We ran r2SCAN on a neutral Y vacancy in Y2Ir5B2 [R-3m] and found that its change in total cell magnetization due to one vacancy is 0.00 μB.

We ran r2SCAN on a neutral Be vacancy in Be2PI [I-42d] and found that its change in total cell magnetization due to one vacancy is 0.00 μB.

We ran r2SCAN on a neutral Zn vacancy defect (Vac_Zn) in Be2Zn23S24 [P1] and found that its change in total cell magnetization due to one vacancy is 0.00 μB.

When a neutral N vacancy defect (Vac_N) in Zr7Lu8N6 [P-31m] is calculated with r2SCAN, the change in total cell magnetization due to one vacancy is 0.00 μB.

We ran r2SCAN on a neutral N vacancy defect (Vac_N) in Al32CoN31 [P-43m] and found that its change in total cell magnetization due to one vacancy is 1 μB.

We ran r2SCAN on a neutral N vacancy defect (Vac_N) in NbAl35N36 [P3m1] and found that its change in total cell magnetization due to one vacancy is -1 μB.

We ran r2SCAN on a neutral N vacancy defect (Vac_N) in MoZnN2 [P63mc] and found that its change in total cell magnetization due to one vacancy is 1 μB.

When a neutral Ni vacancy defect (Vac_Ni) in Ni17Co16Lu15 [F-43m] is calculated with r2SCAN, the change in total cell magnetization due to one vacancy is -0.15 μB.

We ran r2SCAN on a neutral Ga vacancy defect (Vac_Ga) in GaRhTa6 [Pm-3] and found that its change in total cell magnetization due to one vacancy is 0.00 μB.

We ran r2SCAN+rVV10 on a neutral Ag vacancy in AgIn2GaTe3Se2 [P1] and found that its change in total cell magnetization due to one vacancy is 0.68 μB.

We ran r2SCAN on a neutral Pt vacancy defect (Vac_Pt) in AlPtNb [P63/mmc] and found that its change in total cell magnetization due to one vacancy is 0.00 μB.

We ran r2SCAN on a neutral O vacancy defect (Vac_O) in Os2IrO6 [P42/mnm] and found that its change in total cell magnetization due to one vacancy is 0.03 μB.

When a neutral Fe vacancy defect (Vac_Fe) in Pd3Ni2Fe [Cmmm] is calculated with r2SCAN, the change in total cell magnetization due to one vacancy is -3.47 μB.

We ran r2SCAN+rVV10 on a neutral Cl vacancy defect (Vac_Cl) in 3R-zirconium(II) chloride [R3m] and found that its change in total cell magnetization due to one vacancy is 1 μB.

When a neutral Se vacancy defect (Vac_Se) in Zn2Pd8Se [P4/mmm] is calculated with r2SCAN, the change in total cell magnetization due to one vacancy is 0.00 μB.

We ran r2SCAN+rVV10 on a neutral Er vacancy in Er2RhSi2B [Fddd] (remark: 4f moments left out) and found that its change in total cell magnetization due to one vacancy is 0.00 μB.

We ran r2SCAN on a neutral O vacancy defect (Vac_O) in RuCoSr2O6 [P4/mbm] and found that its change in total cell magnetization due to one vacancy is -0.23 μB.

When a neutral O vacancy defect (Vac_O) in RhFe6NiSr8O24 [P4/mmm] is calculated with r2SCAN, the change in total cell magnetization due to one vacancy is 1.04 μB.

When a neutral O vacancy defect (Vac_O) in WAs2O7 [P21/c] is calculated with r2SCAN, the change in total cell magnetization due to one vacancy is 0.00 μB.

When a neutral Cu vacancy defect (Vac_Cu) in W2Cu3K3S7 [P21] is calculated with r2SCAN, the change in total cell magnetization due to one vacancy is 0.82 μB.

We ran r2SCAN on a neutral S vacancy defect (Vac_S) in In7Bi4TlS18 [Pm] and found that its change in total cell magnetization due to one vacancy is 0.00 μB.

We ran r2SCAN on a neutral Nd vacancy defect (Vac_Nd) in OsNdSi3 [I4mm] (remark: 4f moments left out) and found that its change in total cell magnetization due to one vacancy is 0.00 μB.

We ran r2SCAN on a neutral Se vacancy defect (Vac_Se) in AlY4Se3 [Pm-3m] and found that its change in total cell magnetization due to one vacancy is 0.00 μB.

We ran r2SCAN+rVV10 on a neutral Bi vacancy in NaLiBi2Te2Se2 [R-3m] and found that its change in total cell magnetization due to one vacancy is 0.52 μB.

We ran r2SCAN on a neutral Ge vacancy defect (Vac_Ge) in GeTa2O6 [Cc] and found that its change in total cell magnetization due to one vacancy is 0.00 μB.

When a neutral O vacancy in CuNbO4 [I41md] is calculated with r2SCAN, the change in total cell magnetization due to one vacancy is 0.00 μB.

When a neutral Ho vacancy defect (Vac_Ho) in Ir5Ho6 [Immm] is calculated with r2SCAN (remark: 4f moments left out), the change in total cell magnetization due to one vacancy is 0.00 μB.

When a neutral N vacancy defect (Vac_N) in NbHf3N4 [I4/mmm] is calculated with PBEsol, the change in total cell magnetization due to one vacancy is 0.00 μB.

We ran HSE06 on a neutral O vacancy defect (Vac_O) in AlBe2AgO4 [R-3m] and found that its change in total cell magnetization due to one vacancy is 0.00 μB.

We ran r2SCAN+U on a neutral O vacancy in Li4Be3V3O12Cl [P-43n] and found that its change in total cell magnetization due to one vacancy is 0.00 μB.

When a neutral Fe vacancy defect (Vac_Fe) in MoSi2-type Al2Fe [I4/mmm] is calculated with r2SCAN, the change in total cell magnetization due to one vacancy is 1.05 μB.

When a neutral Ni vacancy defect (Vac_Ni) in Pt2NiZr3 [Cmcm] is calculated with r2SCAN, the change in total cell magnetization due to one vacancy is 0.00 μB.